Calculated properties

bare Mo(110), surface Mo atom (bonded to 10 Mo, and to F of the adsorbate; level with the adsorbate-free surface's top heavy atom; one of 4 alike) beside reacted F2 (split into 2 × F (on Mo)), coverage 0.89 per nm²
functional: RPBE ΔSCF on r2SCAN+rVV10 geometries
remark: its lab check passed, but had no case like this; other products may be lower
Mo 3d5/2 core-level binding energy (CLBE, Fermi-level reference, aligned to one measured peak): 227.85 eV
Mo 3d5/2 chemical shift referenced to the substrate's own Mo 3d5/2 line: -0.05 eV